Calculated properties

ordered In0.5Ga0.5As (space group P-4m2), (100) surface, film 14.5 angstroms in thickness / HISS / IP: 5.42 eV
MgZr3N4 (space group I4/mmm) / r2SCAN meta-GGA / average DOS within approximately ±0.2 eV of the Fermi level: 0.215 states/eV per atom
Na2ZrTeO6 (space group R-3), Ta substituting for Zr, 1 in 4 / MGGAC / R at 589 nm: 7.296 % / RI at 589 nm: 1.735 / Im(ñ) at 589 nm: 0.076 / RI at 193 nm: 2.037 / Im(ñ) at 193 nm: 1.120
Hf3SnSe6Te2 (space group Cm) / HSE06+D3(BJ) / average DOS within approximately ±0.4 eV of the Fermi level: 0.097 states/eV per atom
V4AuC2S (space group P-6m2), (11-20) surface, film 4.5 angstroms in thickness / HSE06 hybrid DFT / average DOS within approximately ±0.2 eV of the Fermi level: 0.361 states/eV per atom
CaLa2Zn3 (space group P4/mmm), neutral Ca monovacancy, 24-atom simulation cell / r2SCAN+SOC / average DOS within approximately ±0.4 eV of the Fermi level: 0.788 states/eV per atom
Sc2Ru4GaAl (space group P4/mmm) / MVS / average DOS within approximately ±0.4 eV of the Fermi level: 0.952 states/eV per atom
NbRhPtCu (space group I-4m2), Fe substituting for Rh, 1 in 8 / r2SCAN+rVV10 / substitution energy E_sub: 1.30 eV
Ni5SnSe2 (space group I4/mmm), free-standing 2D crystal, 1L / r2SCAN meta-GGA (remark: doubtful: it includes the strain energy of another functional's geometry) / E_f: -0.26 eV atom⁻¹
Mg3Zn3S2Te4 (space group P1), Bi substituting for Mg (next to 2 S and 2 Te), 1 in 9 / HSE06 hybrid DFT / lattice parameter a: 4.334 Å / lattice constant b: 8.557 Å / lattice constant c: 9.617 Å / avg. dopant–NN distance (4 neighbors): 2.961 Å / relative change in volume per atom: 2.017 %
MgZrRuRh (space group P4mm), substitutional Sn impurity at the Mg site, 1-in-8 replacement / PET-OMat-S (machine-learned potential) / substitution energy E_sub: -0.78 eV
MgLa9Sn2 (space group P4/mmm), neutral Mg-on-Sn antisite defect, supercell size: 24 atoms, reference: pure elements / PET-OMat-S (machine-learned potential) / formation enthalpy: 1.82 eV
Cu4O3 (space group I41/amd), In substituting for Cu (4-fold site), 1 in 16 / r2SCAN meta-GGA / substitution energy E_sub: -0.85 eV
CaAgCu4 (space group I-4m2) / vdW-DF2 / atomic volume: 16.7 Å³/atom
BeZnS2 (space group Pna2_1), neutral Zn monovacancy, 32-atom simulation cell / TASK (remark: doubtful: the moment doesn't fit the electron count, so bands are partly filled on this k-mesh) / total magnetization of the cell: 1.853 μB / largest atomic spin magnetic moment: 0.224 μB
CrIr2Rh (space group Ama2), (100) surface, film 8.5 angstroms in thickness / r2SCAN+rVV10 (remark: doubtful) / E_vac − EF: 5.14 eV
La4Sc (space group I4/mmm) / r2SCAN meta-GGA / average DOS within approximately ±0.2 eV of the Fermi level: 1.411 states/eV per atom
Zr10FeSb5 (space group C2), neutral Zr monovacancy (15-fold site), 32-atom simulation cell / HSE06 hybrid DFT / average DOS within approximately ±0.4 eV of the Fermi level: 0.601 states/eV per atom / spin polarization near the Fermi level: -0.49 % / total magnetization of the cell: 4.937 μB / largest atomic spin magnetic moment: 3.272 μB
B1 AmP, (001) surface, film 11.2 angstroms in thickness / r2SCAN meta-GGA / calculated Eg: 0.00 eV
MgCdTe2 (space group Cm), (010) surface, 11.4 Å film / HSE03 (remark: doubtful: it includes the strain energy of another functional's geometry) / surface energy γ: 0.29 J m⁻²
Y3FeAl3Sn2 (space group P-62m), neutral Al monovacancy, supercell size: 27 atoms, reference: pure elements / r2SCAN meta-GGA / formation enthalpy: 2.42 eV
V6RhGa (space group Pm-3), substitutional Fe impurity at the Rh site, 1-in-4 replacement / TM (remark: doubtful: it includes the strain energy of another functional's geometry) / substitution energy E_sub: 0.68 eV
TiV2WN2 (space group Imm2), (010) surface, film 6.3 angstroms in thickness / r2SCAN+SOC (remark: doubtful: it includes the strain energy of another functional's geometry) / surface energy γ: 2.13 J m⁻²
NaLi2Rh3S6 (space group R-3) / RPA@r2SCAN / E_f: -0.97 eV atom⁻¹